First-principles data

When a C atom (in C12H33N4Ti; bonded to 3 H and C; one of 4 alike) of reacted Ti(NEtMe)4 (turned into C12H33N4Ti (with H from the slab, on O)) on α-cristobalite SiO2(101) with 4.9 single silanols per nm² (coverage 0.61 per nm²) is calculated with HSE06 ΔSCF on r²SCAN+rVV10 geometries (remark: not checked against measurements; other products may be lower), the core-level C 1s binding-energy shift (relative to C bonded to 3 H and C in gaseous Ti(NEtMe)4) is 0.14 eV.